With DFT (PBE), we obtain for the LaH3(110) surface in Fm-3m, #225 (d_slab = 5.8 Å) (remark: doubtful: it includes the strain energy of another functional's geometry) a γ_surf of 0.79 J/m².
Calculations on the PdFe(11-20) surface in R-3m, #166 (d_slab = 6.8 Å) with DFT (PBEsol) (remark: doubtful: it includes the strain energy of another functional's geometry) yield a γ_surf of 2.21 J/m².
Calculations on the Zn2STe(11-20) surface in P3m1, #156 (d_slab = 6.1 Å) with vdW-DF2 yield a γ_surf of 0.30 J/m².
Calculations on the (11-20) surface of GePbCSn in P3m1 (6.1 Å film) with DFT (PBEsol) yield a γ_surf of 0.06 J/m².
Calculations on the (110) surface of thortveitite (Sc2Si2O7) in C2/m, #12 (d_slab = 10.3 Å) with MACE-MPA-0+D3(BJ) (machine-learned potential) yield a γ_surf of 1.15 J/m².
With EAM (force field), we obtain for the FeNi3(100) surface in I4/mmm, #139 (d_slab = 5.3 Å) a γ_surf of 1.78 J/m².
With PET-MAD-S 1.6 (machine-learned potential), we obtain for the CdY4As4S(11-20) surface in R3m, #160 (d_slab = 6.8 Å) a γ_surf of 0.75 J/m².
Calculations on the WHfO4(101) surface in P4/mmm, #123 (d_slab = 5.7 Å) with DFT (PBEsol) yield a γ_surf of 1.11 J/m².
With PW91, we obtain for the InScYN3(010) surface in Imm2, #44 (d_slab = 9.5 Å) (remark: doubtful: it includes the strain energy of another functional's geometry) a γ_surf of 0.94 J/m².
Calculations on the (100) surface of Ti2SiGe in C2/m (6.5 Å film) with WC (remark: doubtful: it includes the strain energy of another functional's geometry) yield a γ_surf of 1.18 J/m².
Calculations on the zinc-blende AlP(110) surface in F-43m, #216 (d_slab = 17.5 Å) with WC (remark: doubtful: it includes the strain energy of another functional's geometry) yield a γ_surf of 1.05 J/m².
With DFT (PBEsol), we obtain for the MgGeN2(11-20) surface in P3m1, #156 (d_slab = 8.0 Å) a γ_surf of 1.21 J/m².